Calculated properties

ZrTiO4 [#11] was studied in PET-OMat-S (machine-learned potential), where its volume equals 12 A^3/atom.